DFT results

Q: What does DFT (LDA) give for (Y + Ta)-doped rutile TiO2 (8-f.u. cell, Ti sites substituted with 1 Y and 1 Ta) (lowest-energy ordering found, stress-free Cm structure, ideal rutile setting with a ≤ b, clamped single-domain response at 0 K) (remark: the same calculation in r2SCAN+rVV10 missed its lab check; the cell is polar, so this may be a frozen ferroelectric's response; undoped rutile TiO2 comes out much too soft)?
A: The lowest principal static permittivity is 86.0, the middle principal static permittivity is 107 and the highest principal static permittivity is 145.

Task: estimate the DFT-r2SCAN result for Si3Ge (P-4m2) with Sb on 3.12% of the Ge sites (3.8×10²⁰ cm⁻³) (ordered alloy, periodic array of neutral dopants, at the undoped r2SCAN lattice, no spin-orbit coupling) (remark: not checked against measurements).
Answer: Fermi level above the conduction band edge (undoped host with as many electrons in rigid bands) 0.299 eV and density of states at the Fermi level (undoped host with as many electrons in rigid bands) 3.1e+21 per eV per cm³

Task: estimate the DFT-r2SCAN result for an extra Ru atom in amorphous Ta4N (relaxed from the largest voids, mean over sites) (remark: not checked against measurements; a learned potential made the glass).
Answer: solution energy (against bulk Ru) -0.70 eV

Task: estimate the RPBE on rescaled r2SCAN geometries result for the bound Cl–vacancy pair, with the vacancy on the Al site, in IrAl (space group Pm-3m) (Cl coordination: 8 Ir + 6 Al, incl. E_f of the Al vacancy, μ_Cl from Cl2(g), μ_Al from elemental Al) (remark: not checked against measurements; the real crystal is probably full of vacancies, unlike this ideal one).
Answer: solution energy (without zero-point energy) 5.40 eV and solution energy (with zero-point energy from r2SCAN) 5.42 eV

Task: estimate the r2SCAN+rVV10 result for a restructured, hydroxylated h-La2O3(0001) surface bearing OH, after uptake of 5.0 HF molecules per nm² (surface unit cell of 1.20 nm²) (remark: a rebuilt layer, which a real surface needn't reach; from a provisional projection).
Answer: mean ICOHP of the intact back bonds to O before the modification (surface La bonded to 1 F of the added atoms) -3.18 eV and mean ICOHP of the intact back bonds to O after the modification (surface La bonded to 1 F of the added atoms) -2.80 eV

Q: What does DFT-PBEsol give for ZrO2:(Ga,Ta) in the polar Pca2₁ phase, on 6.25% and 6.25% of cation sites respectively (cell and ions relaxed to zero stress, single Zr28Ga2Ta2O64 SQS cell) (remark: not checked against measurements)?
A: The Hill bulk modulus is 192 GPa and the Hill shear modulus is 95 GPa.

Q: What does optB88-vdW//rev-vdW-DF2 give for CH3O adsorbed on Si-terminated NiSi2(111) (remark: the same calculation in rev-vdW-DF2 missed its lab check)?
A: The formation energy (against CH4(g), H2O(g) and H2(g)) is -0.26 eV.

Q: What does r2SCAN + defect scattering theory give for carbon displaced off-center from the aluminum lattice site in PtAl (space group P213) (remark: not checked against measurements; only the initial slope, as a whole at.% may add far less; spin-orbit coupling would change it)?
A: The residual resistivity in the dilute limit is 47.6 μΩ cm per at.%.

Q: What does r2SCAN+rVV10 give for the etch step (*Si)CF3 + F2(g) → *SiF + CF4(g) (F2 breaking the last C-Si back bond; once the site has reacted with 2 F2; C in place of the reacting Si atom) on silicon (100) surface in the 2×1 reconstruction with one fluorine atom at each end of every dimer (1.18 nm² supercell) (remark: its k-points omit Γ, so the gap may be too wide)?
A: The calculated gap of the thin slab with its surface states (before the step) is 1.60 eV.

In the lab, SiC (phase not stated) shows a defect level above the valence band of 0.43 eV (for Be, acceptor, first of two levels, thermal activation energy at low concentration) and a defect level above the valence band of 0.42 eV (8e+16 carriers per cm³, for Be, 100 to 400 K, acceptor, electrical measurements).
Task: estimate the DD-r2SCAN result for the Be_C defect in 4H-SiC (at the k site of C, total magnetic moment 2 μ_B for q = 0 and 1 μ_B for q = -1) (remark: the same atoms are lower as another defect; the spin is unsure).
Answer: transition level above valence band (0/-1) 1.82 eV and transition level below conduction band (0/-1) 1.68 eV

Task: estimate the rev-vdW-DF2 result for the reaction Ir(acac)* → Ir* + acac* on Si-terminated IrSi(011) (axes b < a < c) (acac: acetylacetonate) (remark: the barrier may be too low, as DFT didn't follow the whole path).
Answer: Ir-O distance in the transition state (breaking bond) 2.65 Å, magnitude of the transition state's imaginary frequency (rigid slab) 36 cm-1, net Bader charge on the adsorbate in the transition state -1.70 e and zero-point correction to the forward barrier 0.00 eV

Task: estimate the DFT-r2SCAN result for an O atom (bonded to 1 Ga and 2 Zn; to 1 In, 1 Ga and 2 Zn without the defect; 1.67 Å from the defect) at interstitial H (charge +1; as a hydroxyl; nearest metals Ga at 2.4 Å, In at 2.6 Å, Zn at 2.7 Å, Zn at 2.7 Å and Ga at 2.9 Å) in amorphous InGaZnO4 generated with a cooling rate of 3 K/ps (remark: such values missed their lab check; a learned potential made the glass).
Answer: quadrupole coupling C_Q of ¹⁷O 3.76 MHz and field-gradient asymmetry η 0.87

Task: estimate the HSE06 ΔSCF result for an O atom (bonded to 2 Al at 1.77 to 1.78 Å and 1 Ga at 1.91 Å; 1.2 Å into the amorphous Al2O3 from the interface) in a stack of amorphous-Al2O3/β-Ga2O3(-201) stack (remark: atoms' shifts narrowly missed their lab check; one small model of the interface; the glass has partly ordered; includes this model's interface dipole).
Answer: core-level O 1s binding-energy shift (relative to the mean line inside the β-Ga2O3) 0.48 eV

Task: estimate the LAK on r2SCAN geometries result for a Zn atom (bonded to 4 O; 3.65 Å from the defect) at an O vacancy holding one H (charge +1; as H on metal; the missing O was bonded to 2 In and 2 Zn; nearest metals Zn at 1.8 Å, In at 2.1 Å, In at 2.3 Å, Zn at 2.5 Å and In at 3.1 Å) in a-InGaZnO (In:Ga:Zn = 1:1:2) (remark: such values missed their lab check; a learned potential made the glass).
Answer: quadrupole coupling C_Q of ⁶⁷Zn -18.2 MHz

Q: What does DFT-r2SCAN give for Ti occupying Cu sites at the (211) twin boundary of θ-CuAl2 (X_Cu substitutional at the GB, distance to GB plane 3.1 Å, one X atom per 0.74 nm²) (remark: not checked against measurements; a lower, rearranged form isn't counted)?
A: The segregation energy from a substitutional site in bulk CuAl2 (negative if bound) is 0.02 eV.

Task: estimate the a collision-limit estimate on PBE0-D3(BJ) result for the gas-phase reaction Bi(OMe)3 → Bi(OMe)2 + OMe (remark: not checked against measurements).
Answer: log10 of an upper bound on the high-pressure rate constant in s⁻¹ (200 °C) -8.8, log10 of an upper bound on the high-pressure rate constant in s⁻¹ (300 °C) -4.0 and log10 of an upper bound on the high-pressure rate constant in s⁻¹ (400 °C) -0.6